crystal & symmetry & case & method & result \\
\hline
orthorhombic Al2NP & Pmn21 & - & r2SCAN & wavenumber of the lowest-lying optical phonon at the Brillouin zone centre (negative if imaginary) 108.3 cm^-1; average lattice thermal conductivity at 300 K 36.81 W/(m K); average lattice thermal conductivity of the isotopically pure crystal at 300 K 36.82 W/(m K) \\
orthorhombic Al4Sb3Se & Pmm2 & on the lattice of Sc4Sb3Se & PBEsol & wavenumber of the lowest-lying optical phonon at the Brillouin zone centre (negative if imaginary) -48.63 cm^-1 \\